DFT results

Sr2LaCu4O8 (strontium lanthanum copper oxide) (space group No. 65) / r2SCAN / field gradient Vzz (Sr) 4.00 ×10²¹ V/m² / field gradient's asymmetry (Sr) 0.79 / quadrupole coupling size (Sr) 29.5 MHz / highest NQR line (Sr) 4.66 MHz / field gradient Vzz (La) -15.6 ×10²¹ V/m² / field gradient's asymmetry (La) 0.00
Hf3ZrPt4 (space group Pm) / r2SCAN / field gradient Vzz (Zr) -6.25 ×10²¹ V/m² / field gradient's asymmetry (Zr) 0.97 / quadrupole coupling size (Zr) 26.6 MHz / highest NQR line (Zr) 7.07 MHz
CsLaS2 (cesium lanthanum sulfide) (space group No. 166) / r²SCAN+rVV10 / field gradient Vzz (Cs) -13.5 ×10²¹ V/m² / field gradient's asymmetry (Cs) 0.00 / quadrupole coupling size (Cs) 1.12 MHz / highest NQR line (Cs) 0.241 MHz / field gradient Vzz (La) 6.60 ×10²¹ V/m² / field gradient's asymmetry (La) 0.00
Cs4KNaSb2 (cesium potassium sodium antimonide) (space group No. 187) / r²SCAN+rVV10 / field gradient Vzz (K) 4.42 ×10²¹ V/m² / field gradient's asymmetry (K) 0.00 / quadrupole coupling size (K) 6.44 MHz / highest NQR line (K) 3.22 MHz / field gradient Vzz (Na) 1.47 ×10²¹ V/m² / field gradient's asymmetry (Na) 0.00
CaSc2Ga6 intermetallic (space group No. 71) / r2SCAN / field gradient Vzz (Ca) 3.72 ×10²¹ V/m² / field gradient's asymmetry (Ca) 0.71 / quadrupole coupling size (Ca) 3.67 MHz / highest NQR line (Ca) 0.744 MHz / field gradient Vzz (Sc) -3.25 ×10²¹ V/m² / field gradient's asymmetry (Sc) 0.38
Nb3TeBr4Cl3 (space group P3m1) / r²SCAN+rVV10 / field gradient Vzz (Nb) -8.39 ×10²¹ V/m² / field gradient's asymmetry (Nb) 0.13 / quadrupole coupling size (Nb) 64.9 MHz / highest NQR line (Nb) 10.8 MHz / field gradient Vzz (Te) -2.60 ×10²¹ V/m² / field gradient's asymmetry (Te) 0.00
SnTeSe3 (space group No. 186) / r²SCAN+rVV10 / field gradient Vzz (Sn) -6.50 ×10²¹ V/m² / field gradient's asymmetry (Sn) 0.00
W4Mo5Cr (space group P4/mmm) / r2SCAN / field gradient Vzz (Cr) -1.42 ×10²¹ V/m² / field gradient's asymmetry (Cr) 0.00 / quadrupole coupling size (Cr) 5.15 MHz / highest NQR line (Cr) 2.57 MHz